At the r2SCAN level, cubic Cu$_{6}$FeGeSe$_{8}$ (space group No. 216) shows a V$_{zz}$ at the Cu nucleus of -0.69 ×10²¹ V/m², a quadrupole asymmetry parameter for copper of 0.86, an absolute value of eQV_zz/h at the copper nucleus of 3.67 MHz, a highest nuclear quadrupole resonance frequency of copper of 2.05 MHz, a V$_{zz}$ at the Fe nucleus of 0.00 ×10²¹ V/m² and a V$_{zz}$ at the Ge nucleus of 0.00 ×10²¹ V/m².
According to r2SCAN, orthorhombic lanthanum indate has an average volume of lanthanum atoms by Bader partitioning of 18.3 Å3, an average volume of indium atoms by Bader partitioning of 11.3 Å3 and an average volume of oxygen atoms by Bader partitioning of 13.6 Å3.
At the r2SCAN+rVV10 shifted to the HSE06 gap level, Cs4HClF2 (space group P2/m) shows an energy at which direct absorption first reaches 1 per micrometre of 4.65 eV, a calculated absorption onset relative to the band gap of 0.27 eV, an energy at which direct absorption first reaches 10 per micrometre of 4.96 eV, an α$_{dir}$(589 nm) of 0.00 per μm and a theoretical maximum power conversion efficiency of a 0.5 μm thick solar cell from direct absorption of 0.0 %.
According to r2SCAN, Zr5Si2Te2 (space group Cmce) has a spectral width of the hyperbolic regime of 0.00 eV and an average interband contribution to Im(ε) in the 800–2500 nm range of 42.